bixbyite indium oxide (#206), C$_\text{O}$–F$_\text{O}$ center by r²SCAN (remark: C_O–F_O(+7) may not be converged) => metastable E(+7/+6) - E$_{VBM}$ 0.20 eV
MgGa$_{2}$O$_{4}$ (magnesium gallate) (#91), Li$_\text{Mg}$ by r2SCAN with HSE06 band edges => 300 K emission peak width (FWHM) for capture of a CBM electron by the 0 charge state 0.70 eV
Cu$_{0.75}$Ag$_{1.25}$CdGeS$_{4}$ (#31), random substitutional alloy by HSE => calculated band gap in the presence of spin-orbit coupling 1.61 eV, calculated bowing constant of the band gap 0.45 eV
neodymium cadmium germanide (Nd$_{2}$CdGe$_{2}$) (#127), (100) facet, terminated by Cd over Ge and, on the other side, terminated by Ge over Nd by r²SCAN => average surface energy of the two slab faces 1.10 J/m2, azimuthally averaged mean surface stress (tensile > 0) 0.5 N/m
SrV2O6 (Pnma), (010) surface, ending in SrV2O6 over SrV2O6 by r²SCAN => surface energy 0.66 J/m2
CdGeN$_{2}$ (cadmium germanium nitride) (#33), (100) facet, terminated by N over CdGe by r²SCAN => out-of-plane displacement of outer nitrogen atoms (positive away from the slab centre) 0.04 Å
magnesium nickel oxide (MgNi$_{2}$O$_{4}$) (#141), (001) facet, terminated by a half layer of Mg over 2 O by r²SCAN => on-site magnetic moment μ of the outermost Ni atoms 0.80 Bohr magnetons
MnPd7P2 (I4/mmm), (101) surface, ending in half a plane of Pd over Mn and, on the other side, ending in half a plane of Pd over Pd and P by r²SCAN => average surface energy of the two slab faces 1.40 J/m2, azimuthally averaged mean surface stress (tensile > 0) 1.5 N/m
AlN (aluminum nitride), migration of the gold interstitial, wurtzite, q=-1 by r²SCAN (remark: this method missed its lab check) => diffusion barrier in the (0 0 1) plane 0.47 eV
hexagonal yttrium oxysulfide (#164), F$_\text{O}$, in the growth that favours it most by r2SCAN with HSE06 band edges => defect formation energy at the valence band maximum (q = +1) -3.11 eV
silver gold telluride (AgAuTe$_{4}$) (#13), (010) facet, terminated by Ag over 2 Te by r2SCAN+rVV10 => surface energy 0.36 J/m2
Rb2TeSe2 (Cmc21), (010) surface, ending in Rb over Rb and 2 Se, from the bulk band edges by r2SCAN+rVV10 => EA 2.19 eV
kyawthuite (bismuth antimonate) (#15), N$_\text{O}$, site 8f at 0.19 0.46 0.68 by r2SCAN with HSE06 band edges => E(+1/0) - E$_{VBM}$ 1.25 eV, E$_{CBM}$ - E(+1/0) 3.05 eV, E(0/-1) - E$_{VBM}$ 2.08 eV, E$_{CBM}$ - E(0/-1) 2.21 eV
h-boron nitride (#194), Mg$_\text{B}$–Va$_\text{B}$ center by HSE (remark: Mg_B–v_B(-1) has rearranged away from the named sites; Mg_B–v_B can rearrange into a lower defect; v_B can rearrange into a lower defect) => pairing energy (> 0 is attractive) for Mg$_\text{B}$[0] + Va$_\text{B}$[-1] -> (Mg$_\text{B}$–Va$_\text{B}$)[-1] 2.94 eV
Ni$_{0.25}$Al$_{3.75}$C$_{3}$ (#166), random substitutional alloy by r²SCAN => mean absolute spin magnetic moment within Ni atomic spheres 1.18 Bohr magnetons
Sr$_{2}$GeSe$_{4}$ (#40), Va$_\text{Ge}$[0], Ge-rich by r2SCAN+rVV10 (remark: ends as Se on Ge's site beside a vacancy of Se) => formation enthalpy 3.23 eV